DFT (r2SCAN) gives the (100) surface of CaMg5Zn2 (Immm) a surface energy γ of 0.8 J/m2.
DFT (r2SCAN) gives the (02-27) surface plane of Ra3Lu4O9 (R-3m) a surface energy γ of 1.1 J/m2.
DFT (r2SCAN) gives the (10-11) surface plane of GaTi3N2 (P63/mmc) a surface energy γ of 1.9 J/m2.
DFT (r2SCAN) gives the (100) surface plane of Ca2Hg (Pnma) a surface energy γ of 0.6 J/m2.
DFT (r2SCAN) gives the (111) surface of Ni3FeS4 (P-43m) a surface energy γ of 0.6 J/m2.
DFT (r2SCAN) predicts that the (02-21) surface of Y2MgNi16 (R3m) has a surface energy γ of 2.1 J/m2.
DFT (r2SCAN) predicts that the (110) surface of CaEuAgSi3 (Fmmm) has a surface energy γ of 1.0 J/m2.
r2SCAN+rVV10 predicts that the (10-17) surface plane of Bi4Se3S3 (R3m) has a surface energy γ of 0.5 J/m2.
DFT (r2SCAN) predicts that the (110) surface plane of CaCuGe2 (Cmcm) has a surface energy γ of 0.8 J/m2.
DFT (r2SCAN) predicts that the (103) surface plane of CaNiN (P42/mmc) (spin-restricted) has a surface energy γ of 1.5 J/m2.
DFT (r2SCAN) gives the (10-12) surface plane of Mn4FeGe3 (P-31m) a surface energy γ of 1.3 J/m2.
DFT (r2SCAN) predicts that the (01-12) surface plane of Y4Mg3O9 (R32) (remark: perhaps lowered by a distortion) has a surface energy γ of 1.1 J/m2.